1. BaPbTi$_{2}$O$_{6}$ (space group P4/mmm), lattice parameters set to BaPbZr$_{2}$O$_{6}$ values: DFT-r2SCAN (remark: doubtful) CBM effective mass 0.79 m_0
2. Ag5Cl3Br2 (space group Immm): DFT-PBE (remark: doubtful) harmonic average of the effective mass of holes over crystal directions 0.611 m_0
3. CoNi3Si8 (space group Cmmm): GFN1-xTB (tight binding) V/N 14.5 Å^3/atom
4. CsFe$_{2}$SiAs (space group I4mm), AFM, alternating (110) planes: SCAN calculated electronic band gap 0.00 eV